{"formula": "transition state for diffusion of F into the Ru/Si-terminated CsCl-type RuSi(110) surface", "case": "the most weakly bound atom of an adsorbed layer of 9.6 F atoms/nm² (7 per cell), with the others left on the surface, between its most stable site on the surface and that up to 2.15 Å deep", "xc": "rev-vdW-DF2", "remark": "the saddle leads to a state with a displaced host atom", "height of F above the clean surface's top atoms [Å]": -1.55, "distance from F to the nearest Si [Å]": 1.67, "distance from F to the nearest other F of the layer [Å]": 3.17, "Bader charge of F [e]": -0.90}
{"formula": "single fluorine atom substituted into the ruthenium lattice 0.3 Å beneath the (101̄1) face", "case": "F relaxes off the site", "xc": "rev-vdW-DF2", "height of F above the clean surface's top atoms [Å]": 1.50, "displacement of F from the lattice site [Å]": 2.34, "distance from F to the nearest Ru [Å]": 2.10, "Bader charge of F [e]": -0.62, "largest displacement of a host atom [Å]": 0.07}
{"formula": "subsurface fluorine occupying an interstitial position in Si-terminated ZrSi₂(021)", "case": "axes c < a < b, the most weakly bound atom of an adsorbed layer of 9.8 F atoms/nm² (6 per cell), with the others left on the surface, most stable site 2.58 to 5.16 Å deep", "xc": "rev-vdW-DF2", "height of F above the clean surface's top atoms [Å]": -3.97, "distance from F to the nearest Si [Å]": 1.77, "distance from F to the nearest Zr [Å]": 2.19, "distance from F to the nearest other F of the layer [Å]": 4.74, "Bader charge of F [e]": -0.95}